Calculated properties

When Mg4ZnO5 (I4/m) is calculated with r2SCAN+rVV10, the bulk modulus B_0 is 175 GPa.

We ran r2SCAN+rVV10 on As4 In2 Mg1 Sn1 (No. 121) and found that its bulk modulus B_0 is 58 GPa.

In experiments on NaNO3 (R-3c), the bulk modulus is 26.2 GPa. When nitratine (sodium nitrate) (No. 167) is calculated with r2SCAN+rVV10, the bulk modulus B_0 is 36 GPa.

When As5 Li11 Ti1 (No. 8) is calculated with r2SCAN, the bulk modulus B_0 is 35 GPa.

We ran r2SCAN on Ag1 Al3 Ca3 Ge2 (No. 189) and found that its bulk modulus B_0 is 64 GPa.

When Ca2BiF (P21/c) is calculated with r2SCAN, the bulk modulus B_0 is 42 GPa.

When Cu2 Se1 Sn1 Te2 (No. 44) is calculated with r2SCAN+rVV10, the bulk modulus B_0 is 58 GPa.

When BaCr2O6 (Cmcm) is calculated with r2SCAN+U, the bulk modulus B_0 is 47 GPa.

We ran r2SCAN+rVV10 on Sc3Pt2 (P4/mbm) and found that its bulk modulus B_0 is 123 GPa.

We ran r2SCAN+rVV10 on Sb8 Se3 (No. 166) and found that its bulk modulus B_0 is 38 GPa.

We ran r2SCAN on Cu1 K1 Te3 Zr1 (No. 63) and found that its bulk modulus B_0 is 28 GPa.

We ran r2SCAN on N1 Sn1 Ti3 (No. 63) and found that its bulk modulus B_0 is 148 GPa.

When Bi2 Sn3 Te6 (No. 166) is calculated with r2SCAN+rVV10, the bulk modulus B_0 is 36 GPa.

We ran r2SCAN+rVV10 on As1 Cu1 In2 Te2 (No. 9) and found that its bulk modulus B_0 is 53 GPa.

When Ge2 Sr1 Zn4 (No. 65) is calculated with r2SCAN, the bulk modulus B_0 is 66 GPa.

We ran r2SCAN on actinium dihydride (AcH₂) (No. 225) and found that its bulk modulus B_0 is 57 GPa.

When Ni1 Sc3 Sn2 (No. 62) is calculated with r2SCAN+rVV10, the bulk modulus B_0 is 84 GPa.

When Ir1 Sb2 Zr6 (No. 189) is calculated with r2SCAN, the bulk modulus B_0 is 126 GPa.

When YMo2Fe5Co5 (P-1) is calculated with r2SCAN, the bulk modulus B_0 is 156 GPa.

When Mn1 O6 Tl3 (No. 148) is calculated with r2SCAN, the bulk modulus B_0 is 131 GPa.

We ran r2SCAN+U on BaGdFe4O7 (P21) and found that its bulk modulus B_0 is 113 GPa.

When CuPt-ordered GaAs₀.₅P₀.₅ is calculated with r2SCAN+rVV10, the bulk modulus B_0 is 82 GPa.

When In1 S3 Sc1 (No. 36) is calculated with r2SCAN, the bulk modulus B_0 is 29 GPa.

We ran r2SCAN on As1 Cu1 Si1 Ti1 (No. 129) and found that its bulk modulus B_0 is 131 GPa.

We ran r2SCAN on Mg1 Ru4 Sc3 (No. 229) and found that its bulk modulus B_0 is 146 GPa.

When Ta5Al3C (P63/mcm) is calculated with r2SCAN, the bulk modulus B_0 is 198 GPa.

When Bi2MgTiO6 (R3) is calculated with r2SCAN, the bulk modulus B_0 is 99 GPa.

When Nb1 P1 S1 (No. 71) is calculated with r2SCAN, the bulk modulus B_0 is 150 GPa.

We ran r2SCAN on Ni1 O2 Pt1 (No. 166) and found that its bulk modulus B_0 is 225 GPa.

We ran r2SCAN on Ga1 Ge1 Li1 (No. 186) and found that its bulk modulus B_0 is 61 GPa.

We ran r2SCAN+rVV10 on In1 S6 Sb3 (No. 11) and found that its bulk modulus B_0 is 29 GPa.

We ran r2SCAN on B1 Be1 Mo1 Ta1 (No. 38) and found that its bulk modulus B_0 is 265 GPa.